Ni3TeSe (R3)
functional: r²SCAN+rVV10
formation energy: -0.23 eV/atom